Simulation summary

| Compound | System | Theory | Remark | C Bader charge (core-hole state, incl. hole charge) [e] | ΔN_Bader of the adsorbate (core-hole state minus ground state, overestimates charge transfer) |
|---|---|---|---|---|---|
| (101) face of alpha-cristobalite SiO2 with 2.4 O-bound trimethylsilyl groups and 2.4 OH groups per square nanometre | C atom (in CO2; bonded to 2 O, and to C of the surface) of reacted CO2 (turned into C2H3O2 (with CH3 from the slab, on Si)), coverage 0.61 × 10¹⁴ cm⁻² | r2SCAN on r2SCAN+rVV10 geometries | one of several forms of this termination; other products may be lower; less sure, as electrons probably drifted into a level that the hole pulls down | 0.45 | 0.69 |